Computed values

RbLiPbF$_6$ (P312, trigonal) | BLYP | atomic volume 19.2 Å3/atom
ZrNbSiGe (Pmmm) | rev-vdW-DF2 | near-Fermi-level density of states (DOS, window half-width ≈ 0.2 eV) 0.570 states/eV per atom | mean Fermi speed 5.313 10⁵ m/s
MoWO$_6$ (P4mm, tetragonal), biaxially strained by -3% in the (001) plane | r2SCAN | calculated direct gap E$_g$,dir 0.408 eV
PbZnSe$_2$ (Pmmn, orthorhombic) | vdW-DF3-opt2 | enthalpy of formation -0.47 eV/atom